formula, space group, system, functional, remark, result
ZrSiO4, I41/amd, "N on O's site next to a vacancy of O, in the lowest form on its migration path", DFT-r2SCAN, a rival form or path lies close; not checked against measurements, "lowest eigenvalue of the elastic dipole tensor in charge state -1, with the Fermi level at the VBM (positive for lattice expansion) -3.1 eV; intermediate principal value of the elastic dipole tensor (positive = expansive) for charge state -1, Fermi level at the VBM 0.4 eV; largest elastic dipole eigenvalue at charge -1, Fermi energy at the valence-band maximum (positive if the lattice expands) 1.0 eV"
zinc-blende AlAs, -, "Va_As–Si_Al, in its lowest form at each charge", DFT-HSE06, not checked against measurements, "lowest eigenvalue of the elastic dipole tensor in charge state 0 (positive for lattice expansion) -17.1 eV; intermediate eigenvalue of the elastic dipole tensor in charge state 0 (positive for lattice expansion) -17.1 eV; highest principal component of the elastic dipole tensor, P_max (charge state 0, positive for expansion of the host) 0.3 eV"
NH2NH on Ru(10-15) in the presence of preadsorbed EtCp (1.8 ligands/nm²), -, 1.69 nm² cell, rev-vdW-DF2, this method missed its lab check on clean surfaces, formation energy referenced to gas-phase NH3 and H2 0.13 eV
"C-doped BAs (F-43m, 3.12% of As sites substituted, 1.1×10²¹ cm⁻³)", -, "periodic array of neutral dopants, at the undoped r2SCAN lattice, no spin-orbit coupling", HSE06 on r2SCAN geometries, not checked against measurements, ratio of free-hole concentration to dopant concentration 1; theoretical bandgap of the undoped material 1.825 eV
BiSbTe3, P2/m, "point defect Ca_Sb, an ordered alloy", HSE06 + a hydrogenic model with r2SCAN's band mass, "an unsure finite-size correction; spin-orbit coupling matters here, and is left out; this method missed its lab check", trap level Et − Ev (0/-1) 0.00 eV; trap depth Ec − Et (0/-1) 0.63 eV
"fluorinated m-ZrO2(-111), F areal density 18.0 × 10¹⁴ cm⁻²", -, "reaction ZrI3* + F* + HI(g) → ZrI4* + HF(g) at a top Zr atom (originally bonded to 6 F; already out on the surface, 6.4 Å from its lattice site), in a rebuilt form of the surface, 1.33 nm² cell", rev-vdW-DF2//r2SCAN+rVV10, "not checked against measurements; a state may be metastable; includes a rearrangement of the surface; the surface has many rebuilt forms, and lower ones may exist; the surface is metastable, as it has a lower form", ligand-uptake reaction energy 0.50 eV
wurtzite GaN, P63mc, "In on Ga's site next to interstitial Be, charge +2, Cs symmetry, atom: the defect's Be, with 3 N and 5 Ga as neighbours", DFT-r2SCAN, -, largest principal self-force constant with all other atoms frozen 20.5 eV/Å²; on-site force constant along the intermediate principal axis (all other atoms fixed) 17.3 eV/Å²; on-site force constant along the softest direction (all other atoms fixed) 8.25 eV/Å²
surface reaction SiH3CH3* → CH3* + SiH3* on the (011) face of MnP-type RhSi (lattice axes ordered b < a < c) with Si termination and 12.6 preadsorbed Si per nm², -, 1.58 nm² cell, harmonic transition-state theory on optB88-vdW//rev-vdW-DF2, the same calculation in rev-vdW-DF2 missed its lab check on clean surfaces' barriers; the search may have missed a lower arrangement of the layer, "decadic logarithm of the forward rate coefficient in s⁻¹ at 200 °C -6.0; decadic logarithm of the forward rate coefficient in s⁻¹ at 300 °C -3.0; decadic logarithm of the forward rate coefficient in s⁻¹ at 400 °C -0.9; log₁₀(k_−1/s⁻¹), reverse step, per site with θ = 1 for each reacting adsorbate, T = 300 °C -9.2; log10 of the reactive sticking coefficient at 300 °C -14.4"
the reaction SiH4* → SiH3* + H* on Mo(321) precovered with 10.8 F per nm², -, 1.11 nm² cell, r2SCAN+rVV10//rev-vdW-DF2, "the same calculation in rev-vdW-DF2 missed its lab check on clean surfaces' barriers; the layer rearranges into a higher form than its reference, and a lower one may exist; the saddle has no imaginary mode on a rigid slab", reverse activation barrier from the separately adsorbed products 0.53 eV
diamond cubic Si, -, "point defect Rh_Si, neutral, 1 unpaired electron", PBEsol (partly with r2SCAN force constants) + T-matrix, "not checked against measurements; leaves out scattering by the defect's spin or reorientation; rough, as its electronic state depends on the k-points", "ν_res, lowest resonant scattering frequency of phonons, sharp or broad, from phase shifts 1.8 THz"
amorphous InGaZnO4 with 6.9 OH per nm², -, "band of the Ga-O stretch of O bonded to Ga and Si (mixed with the symmetric Si-O stretch of O bonded to Ga and Si; the lower in wavenumber of 2 such; one mode per cell) at the reacting site after the step O-H* + O-SiMe2(NMe2)* → (O)2SiMe2* + HNMe2 (earlier: SiMe2(NMe2)2 binds at O-H and loses NMe2 as HNMe2), 1.2 nm² cell", rev-vdW-DF2, "one small patch, and a learned potential made the glass; the product may have lower forms", mean bond length ⟨r⟩ of the stretching bonds 1.820 angstrom
Ta2AlC, P63/mmc, Ir on Al's site, DFT-r2SCAN, not checked against measurements, "defect formation energy of dissolved Ir, chemical potentials fixed by bulk Ir and bulk Al 0.28 eV"